Relaxed structures from a DFT study of interstitial Ga near the interface of amorphous Al2O3 on amorphous InGaZn4O7

They can include metastable forms and reference structures, such as a clean host or a free molecule. Learned potentials proposed many of the starting structures, and made any amorphous part.

A periodic cell (Al104Ga23In22O310Zn88, charge +3), relaxed in HSE06:
547
Lattice="11 11 0 -11 11 0 0 0 25.5228" pbc="T T T"
Zn 3.574 4.375 0.04
O 2.187 11.312 -0.002
Al -7.373 12.344 0.014
Al 3.629 12.342 0.025
Zn 3.579 15.376 0.037
Zn 0.568 1.344 0.167
O -2.424 7.768 0.17
Zn 0.565 12.339 0.164
O -5.478 14.88 0.153
O 5.523 14.879 0.158
O -2.431 18.759 0.181
Al -0.306 4.592 0.327
Zn 2.283 6.938 0.311
Al -0.301 15.59 0.322
Zn 2.283 17.943 0.305
Zn -0.464 7.909 0.423
Zn -5.896 8.644 0.36
Zn 5.101 8.64 0.366
Zn -0.466 18.904 0.406
Ga -4.346 11.502 0.486
Ga 6.654 11.499 0.488
O -3.986 9.733 0.566
O 7.01 9.729 0.575
In -3.417 16.833 0.647
In -3.414 5.839 0.654
O -7.791 8.828 0.75
O 3.21 8.822 0.766
O 3.01 5.608 1.426
O -4.971 7.213 1.416
O 6.029 7.203 1.425
Zn -2.374 13.313 1.389
Zn 8.628 13.312 1.387
O 3.009 16.61 1.419
O -7.033 12.873 1.672
O 3.973 12.87 1.682
O -0.558 1.57 1.811
O -0.558 12.569 1.816
O -3.216 3.988 2.05
O -3.22 15.006 2.046
O -0.126 4.487 2.114
O 0.866 7.611 2.109
In -3.237 8.462 2.105
In 7.743 8.459 2.117
O -4.118 12.371 2.091
O 6.881 12.363 2.094
O -0.123 15.489 2.107
O 0.867 18.612 2.088
In -5.266 14.204 2.237
In 5.742 14.203 2.245
Zn -6.522 6.528 2.357
Zn 4.471 6.531 2.374
Zn 1.368 16.718 2.546
Zn 1.367 5.717 2.557
O -2.331 6.599 2.556
Zn -8.627 8.899 2.57
Zn 2.374 8.883 2.591
O -2.302 17.618 2.592
Zn -0.304 10.914 2.768
Zn 10.681 10.91 2.756
O -1.449 9.362 2.971
O -9.322 10.698 3.012
O 1.688 10.687 3.033
Ga -7.93 11.976 3.019
Ga 3.069 11.972 3.019
O -1.475 20.371 2.97
Zn 0.34 2.807 3.149
Zn 0.342 13.813 3.144
O -6.1 15.886 3.299
O 4.9 15.885 3.293
Zn -0.491 7.701 3.548
Zn -0.525 18.684 3.496
In -2.051 4.832 3.625
O -7.192 7.922 3.598
O 3.8 7.913 3.632
O -4.02 9.591 3.641
In -2.063 15.831 3.635
O 6.955 9.566 3.67
O 2.187 2.448 3.792
O -6.604 11.019 3.835
O 4.403 11.013 3.837
Zn -4.686 11.636 3.833
Zn 6.322 11.645 3.831
O 2.188 13.442 3.801
O -5.452 13.54 4.333
O 1.964 5.477 4.443
Zn -5.694 8.933 4.414
Zn 5.259 8.974 4.445
O 5.544 13.54 4.352
O 1.954 16.473 4.436
In 3.45 3.877 4.591
Ga -2.337 10.011 4.608
Ga 8.654 10.006 4.615
In 3.458 14.88 4.585
O -0.776 3.419 4.689
O -0.781 14.432 4.675
Zn -5.213 5.723 4.824
O -0.697 11.171 4.788
O 10.278 11.175 4.776
Zn -5.221 16.725 4.831
O 0.944 19.423 4.836
O 0.974 8.414 4.896
O -1.034 6.346 5.037
Zn -9.921 10.385 5.021
Zn 1.104 10.375 5.043
Zn 2.623 18.322 5.044
Zn 2.643 7.303 5.109
O -1.049 17.357 5.067
O -3.4 5.008 5.277
O -3.409 16.02 5.3
O -3.315 11.434 5.357
O 7.67 11.429 5.35
O -4.613 7.369 5.556
O 6.366 7.371 5.595
In 0.393 4.858 5.736
Zn -6.771 11.431 5.724
Zn 4.244 11.516 5.697
In 0.385 15.855 5.732
O -2.047 8.669 5.849
Ga -2.836 6.869 5.908
Zn 9.423 12.551 5.932
Ga -2.846 17.883 5.905
O -2.074 19.666 5.873
Zn -1.587 12.518 5.957
O 4.629 4.658 6.06
In -4.568 14.183 6.14
O 4.63 15.654 6.063
O -5.909 9.72 6.176
O 4.999 9.734 6.237
O -8.631 11.191 6.215
O 2.397 11.209 6.234
In 6.453 14.233 6.162
In -0.195 18.994 6.547
In -0.201 8.004 6.607
O 1.779 3.58 6.684
O 1.754 14.582 6.697
O 3.219 18.727 6.832
O 3.314 7.659 6.9
Zn -4.378 10.785 6.882
Zn 6.601 10.799 6.854
Zn 1.495 1.655 7.021
O -5.642 12.434 7.002
O 5.354 12.459 7.005
Zn 1.469 12.664 6.996
O -2.802 13.49 7.15
O 8.194 13.467 7.148
Zn -5.71 8.109 7.197
Zn 5.366 8.077 7.223
O 0.569 6.187 7.428
Zn 2.89 9.58 7.41
O 0.523 17.183 7.426
Zn -8.287 9.575 7.465
O -0.314 1.45 7.617
O -0.315 12.419 7.63
O -2.279 6.893 7.748
O 0.895 9.3 7.733
O 0.728 20.375 7.69
O -2.381 17.861 7.798
Zn 4.625 5.104 7.941
Zn 4.663 16.132 7.951
O -4.831 14.961 8.144
O 6.253 15.083 8.154
Zn 2.308 17.788 8.223
Zn 2.273 6.857 8.3
O 6.792 9.619 8.386
Ga 1.954 3.835 8.524
O -5.424 6.775 8.535
O -4.241 9.701 8.461
Zn 4.194 12.285 8.539
Ga 1.927 14.835 8.539
Zn -1.273 2.866 8.561
O 5.674 6.696 8.604
Zn -6.783 12.186 8.56
Zn -1.299 13.851 8.568
Zn -3.704 16.476 8.567
Zn 0.102 10.787 8.659
Zn 0.001 21.836 8.678
Zn -3.695 5.658 8.804
Zn -4.024 13.304 8.764
Zn 7.045 13.452 8.798
Zn -0.77 5.741 8.935
O -7.198 10.312 8.916
O -8.459 13.122 8.907
O 2.515 13.125 8.926
Zn -0.769 16.736 8.946
O 3.918 10.316 8.993
O 3.101 5.12 9.137
In -2.695 8.54 9.094
In 8.342 8.496 9.133
O 3.094 16.11 9.11
O -2.228 4.466 9.347
O 0.38 4.015 9.418
O 0.343 15.024 9.429
O -2.261 15.519 9.38
O -1.479 10.116 9.69
O 9.451 10.139 9.805
Zn 5.733 10.461 9.833
O -5.338 12.409 9.928
O 5.673 12.53 9.87
O 2.382 18.717 9.857
O 2.568 7.662 10.007
Zn -5.297 10.265 10.095
O 8.596 13.045 10.134
O -2.456 13.06 10.072
O -0.459 7.084 10.296
O -9.883 10.991 10.306
O 1.208 10.957 10.297
O -0.597 18.149 10.289
O -3.446 7.117 10.397
Zn 5.429 7.185 10.4
Zn -5.467 7.299 10.392
In -8.147 9.615 10.675
In 2.866 9.629 10.718
O 7.433 7.591 10.812
Ga -2.418 11.373 10.799
Ga 8.523 11.394 10.891
In -8.865 12.695 10.985
In 2.153 12.697 11.014
Ga 1.092 18.255 11.028
Ga -2.586 3.709 11.107
Ga 1.153 7.255 11.105
Ga -2.602 14.683 11.111
Zn 3.409 5.042 11.222
O -6.229 8.867 11.24
Zn 3.47 16.121 11.21
O 6.982 10.58 11.342
Zn 0.379 4.409 11.366
Zn -0.215 9.951 11.393
O -3.824 10.43 11.373
Ga -5.603 13.459 11.397
Ga 5.404 13.495 11.404
O -4.424 14.911 11.361
O 6.603 14.911 11.377
Zn 0.383 15.407 11.406
Zn -0.208 20.983 11.405
O 4.783 8.696 11.542
O -7.308 14.159 11.513
O 3.702 14.193 11.527
Zn -1.993 6.975 11.701
O -7.541 11.311 11.83
O 3.548 11.312 11.794
Zn -1.959 17.949 11.787
O -1.412 4.94 11.859
O -6.068 6.17 11.941
O -1.432 15.952 11.873
O 1.693 16.779 12.047
O 1.231 19.812 12.002
O 0.683 2.653 12.144
O 1.714 5.743 12.098
O 4.905 6.085 12.077
O 1.236 8.815 12.063
O -1.188 11.44 12.141
Zn 6.806 8.911 12.174
O 0.721 13.669 12.162
O 9.656 11.362 12.37
O -1.594 8.682 12.611
O -1.453 19.659 12.742
Zn -4.539 5.345 12.774
Zn -4.481 16.213 12.837
O -2.558 2.648 12.911
O -2.55 13.647 12.891
Zn -6.257 7.886 12.979
Zn -3.26 9.609 13.015
Ga 4.565 7.628 13.063
O -5.376 12.629 13.13
Ga -0.822 12.972 13.111
Ga -0.817 2.089 13.196
O 5.629 12.648 13.16
Al -6.877 11.522 13.418
Al 4.113 11.549 13.415
O -3.005 6.265 13.611
O -3.01 17.277 13.616
Zn -0.018 8.607 13.689
Zn 8.847 10.113 13.701
Zn 0.272 19.505 13.688
Zn -1.363 5.292 13.803
Zn -1.345 16.295 13.844
O 2.981 7.51 13.937
O 3.008 18.559 13.897
O 6.152 8.226 13.996
Al 2.052 17.066 14.044
Al 1.915 6.005 14.06
O -4.632 8.352 14.113
Ga -3.883 13.378 14.129
Ga 7.095 13.487 14.137
Zn -6.686 14.227 14.133
Zn 4.297 14.255 14.065
Zn 1.596 2.657 14.168
O 2.716 4.4 14.237
O 0.177 6.692 14.188
Zn 1.542 13.71 14.164
O 2.737 15.433 14.241
O -6.738 9.983 14.345
O 4.185 9.985 14.343
O -7.796 12.63 14.323
O 3.153 12.662 14.251
O 6.175 15.11 14.335
O 0.267 17.645 14.284
O 0.217 1.222 14.385
O -0.481 3.732 14.404
O 0.162 12.268 14.434
O -0.459 14.756 14.41
O -4.817 15.035 14.375
O -3.775 10.682 14.606
O 7.239 10.517 14.655
O 1.202 9.645 14.832
O 1.305 20.672 14.867
Al -3.407 7.339 14.98
Al -8.089 8.937 14.988
Al 2.8 8.958 14.996
Al -3.516 18.316 14.98
Al -5.176 9.784 15.265
Al 5.722 9.788 15.28
Al -10.609 11.022 15.57
Al 0.344 11.023 15.569
O -1.884 7.816 15.82
O 9.668 10.44 15.831
O -3.189 12.902 15.784
O 7.751 12.877 15.78
O -2.114 18.939 15.822
O 1.694 5.949 15.939
O 4.279 5.687 16.009
Al 0.081 6.752 16.025
O -1.297 10.425 15.971
Al -2.874 11.196 16.003
O 4.368 16.693 16.017
O 1.901 17.011 16.024
Al -0.237 3.813 16.13
Al 8.035 11.19 16.073
O 4.591 14.229 16.14
Al -0.228 14.776 16.124
Al -5.142 15.758 16.093
Al 5.906 15.803 16.051
Al 0.289 17.676 16.106
Al 2.908 4.439 16.16
O -4.146 6.394 16.246
O -6.42 14.251 16.195
Al 3.002 15.416 16.163
O -4.303 17.378 16.186
O 1.477 3.228 16.262
O 1.504 14.264 16.266
O 5.373 11.177 16.534
O -0.956 5.429 16.567
O -7.806 8.419 16.624
O 3.145 8.414 16.602
O -5.66 11.167 16.564
O -0.867 16.448 16.598
O -4.571 8.922 16.701
O 6.251 8.858 16.669
Al -1.297 19.976 16.939
O -3.625 4.167 16.959
Al -1.265 8.977 16.985
O -3.596 15.181 16.992
O 0.313 19.206 17.02
O 0.327 8.193 17.078
O -10.186 11.55 17.103
O 0.904 11.558 17.059
Al -6.171 12.778 17.137
Al 4.857 12.793 17.122
O -1.164 2.893 17.234
O -1.164 13.924 17.266
Al 3.502 17.484 17.409
Al -2.5 5.398 17.53
Al 3.527 6.459 17.462
Al 1.634 13.003 17.539
Al -3.045 13.543 17.541
Al 7.97 13.587 17.54
Al 1.59 1.989 17.557
Al -2.386 16.312 17.593
O -3.259 11.039 17.742
Al 6.41 7.414 17.777
Al -4.587 7.484 17.812
O 7.718 10.923 17.767
Al 1.909 19.65 17.85
O 3.021 4.727 17.936
Al 1.901 8.635 17.869
O -7.74 12.513 17.935
O 3.302 12.518 17.932
O 3.098 15.708 17.942
Al 6.051 10.201 17.994
Al -4.905 10.267 17.992
O 6.18 13.34 18.212
O -4.835 13.353 18.209
O 5.04 6.495 18.445
O -5.988 6.579 18.436
O -3.201 17.579 18.518
O -3.234 6.619 18.585
O 2.436 7.186 18.641
O 2.379 18.17 18.611
O -1.476 20.448 18.642
O -1.529 9.433 18.674
O -8.793 10.041 18.835
O 2.214 10.041 18.836
O 1.075 2.947 18.933
O 1.102 13.936 18.928
Al -0.815 3.08 19.103
O -1.874 4.564 19.074
O -5.034 8.836 19.069
O 5.971 8.773 19.066
O -2.205 12.908 19.096
O 8.791 12.88 19.059
Al -0.789 14.066 19.127
O -1.804 15.578 19.146
Al -2.054 11.148 19.254
O 5.09 11.108 19.314
Al 8.958 11.131 19.263
O -5.908 11.155 19.325
Al -7.67 11.334 19.258
Al 3.329 11.337 19.256
Al 2.5 4.184 19.508
Al 2.521 15.182 19.498
Al -5.254 14.099 19.731
Al 5.737 14.099 19.727
O -4.556 4.694 20.046
O 1.129 5.296 20.076
Al -5.811 5.936 20.074
Al 5.195 5.915 20.108
O 0.735 8.414 20.119
Al -0.995 8.499 20.061
O -7.054 14.11 20.101
O 3.943 14.093 20.106
O -4.534 15.69 20.069
O 1.138 16.281 20.071
O 0.728 19.41 20.13
Al -0.998 19.515 20.056
Al -2.824 5.628 20.154
Al -2.825 16.631 20.164
Al 2.026 6.953 20.346
O -0.327 11.253 20.259
O 10.669 11.256 20.265
Al 2.025 17.946 20.331
Al -9.824 10.145 20.427
Al 1.177 10.148 20.421
O -1.649 6.983 20.463
O -1.712 18.028 20.451
O 3.566 5.573 20.641
Al -5.96 8.641 20.567
Al 5.045 8.63 20.575
O -3.246 10.806 20.555
O 7.76 10.795 20.558
O 3.571 16.57 20.629
O -8.557 11.42 20.786
O 2.447 11.421 20.788
O -0.488 3.036 20.94
Al -4.891 11.349 20.878
Al 6.112 11.338 20.866
O -7.689 8.325 20.958
O 3.316 8.327 20.975
O -0.451 14.015 20.954
O 5.906 13.06 21.141
O 5.862 7.15 21.197
O -5.141 7.16 21.18
O -5.094 13.074 21.153
Al 0.557 4.364 21.426
Al 0.58 15.352 21.428
O -1.478 9.182 21.637
O -1.471 20.195 21.642
Al -0.258 1.434 21.669
O -5.709 9.985 21.652
O 5.301 9.979 21.653
Al -0.245 12.415 21.678
Al -6.74 13.633 21.848
Al 4.259 13.628 21.851
O 2.179 3.767 22.038
O -2.632 5.55 22.019
O 2.198 14.756 22.045
O -2.613 16.556 22.024
O 1.835 6.641 22.14
O 1.839 17.632 22.129
Al -1.968 7.297 22.184
Al -2.589 10.483 22.221
Al 8.41 10.485 22.231
Al -1.975 18.306 22.186
O 0.947 10.074 22.348
O -10.047 10.073 22.352
Al 3.282 5.336 22.513
O -1.761 12.123 22.518
O 9.234 12.127 22.519
Al 3.291 16.332 22.505
Al -8.65 11.322 22.576
Al 2.355 11.315 22.578
Al -8.019 8.066 22.731
Al 2.98 8.069 22.744
O -7.042 12.149 22.767
O 3.966 12.141 22.769
O -6.286 15.084 22.813
O 4.72 15.079 22.814
O 1.065 1.619 22.926
O 1.075 12.609 22.942
O -0.218 4.821 22.962
O -3.361 7.932 23.004
O 7.635 7.937 23.012
O -4.162 11.324 22.974
O 6.839 11.322 22.982
O -0.205 15.814 22.96
O -6.783 6.828 23.149
Al -5.019 7.217 23.077
Al 5.978 7.219 23.09
O 4.213 6.828 23.162
Al -2.049 4.591 23.34
O -0.563 7.495 23.27
Al -2.035 15.587 23.337
O -0.562 18.494 23.261
Al -0.38 9.309 23.367
Al -5.93 10.558 23.378
Al 5.072 10.563 23.379
O -3.437 14.386 23.391
O 7.559 14.384 23.396
Al -0.378 20.309 23.362
O -7.739 9.845 23.471
O 3.258 9.846 23.481
Al -3.099 12.663 23.53
Al 7.898 12.664 23.535
Al 0.814 6.359 23.647
Al 0.819 17.357 23.638
Al 1.644 3.27 23.763
Al 1.653 14.266 23.767
O -2.031 9.947 23.884
O 8.97 9.944 23.892
Al -4.952 15.218 23.992
Al 6.047 15.22 23.998
O 2.282 5.095 24.088
O -5.237 8.869 24.079
O 5.759 8.869 24.087
O 2.291 16.094 24.085
O -4.46 5.881 24.213
O 1.936 7.874 24.209
O -4.461 16.88 24.214
O 1.937 18.871 24.195
Al -3.291 8.888 24.545
Al 7.709 8.887 24.554
O -7.988 13.733 24.749
O 3.018 13.729 24.756
Al -8.875 9.568 24.985
Al 2.125 9.569 25.002
O 0.395 3.171 25.088
O -1.919 4.75 25.12
O 0.304 9.545 25.076
O -5.944 11.408 25.071
O 5.055 11.405 25.076
O 0.399 14.167 25.088
O -1.915 15.748 25.118
O 0.305 20.539 25.071
O -2.98 12.479 25.254
O 8.02 12.473 25.257
O 0.358 6.158 25.421
O 0.36 17.156 25.41
O -8.816 11.316 25.492
